According to DFT-r2SCAN, potassium zirconate (C2/m) has a formation energy of -2.69 eV/atom.